An O atom (bonded to 1 In, 1 Ga and 1 Zn; to 2 In, 1 Ga and 1 Zn without the defect; 3.03 Å from the defect) at interstitial H (charge +1; as a hydroxyl; nearest metals Ga at 2.5 Å, Ga at 2.5 Å, Zn at 2.6 Å, In at 2.9 Å and In at 3.2 Å) in low-density a-InGaZnO₄ (ρ = 4.75 g/cm³) was studied in r2SCAN meta-GGA (remark: such values missed their lab check; a learned potential made the glass; the structure isn't a minimum in HSE06), where its quadrupole coupling C_Q of ¹⁷O equals 3.86 MHz and its field-gradient asymmetry η equals 0.86.
An O atom (bonded to 3 Ga; 2.97 Å from the defect) at an O vacancy holding one H (charge -1; as H on metal; the missing O was bonded to 3 Ga; nearest metals Ga at 1.5 Å, Ga at 1.7 Å, Ga at 2.2 Å, Ga at 2.9 Å and Ga at 3.4 Å) in Ga₂O₃ (amorphous) was studied in HSE06 on r2SCAN geometries (remark: such values missed their lab check; a learned potential made the glass; metals trap two of the electrons, and in HSE06 such forms are almost never as stable as charge +1; includes a lasting rearrangement of the glass), where its quadrupole coupling C_Q of ¹⁷O equals 4.97 MHz.
Within HSE06 on r2SCAN geometries, an O atom (bonded to 1 In and 4 Zn; 3.11 Å from the defect) at an O vacancy holding one H (charge -1; as H on metal; the missing O was bonded to 1 In and 3 Zn; nearest metals Zn at 1.5 Å, Zn at 1.7 Å, Zn at 1.8 Å, Zn at 2.6 Å and Zn at 2.9 Å) in amorphous indium-zinc oxide (1:3 In:Zn) (remark: such values missed their lab check; a learned potential made the glass; metals trap two of the electrons, and in HSE06 such forms are almost never as stable as charge +1) is found to have a quadrupole coupling C_Q of ¹⁷O of 2.06 MHz.
Within r2SCAN with semicore states, an O atom (bonded to 1 Ga and 2 Zn at 1.83 to 1.92 Å) in amorphous Ga-Zn oxide (Ga:Zn = 5:1) (defect-free, quenched sample 2) (remark: such values missed their lab check; a learned potential made the glass) is found to have a quadrupole coupling C_Q of ¹⁷O of 4.34 MHz.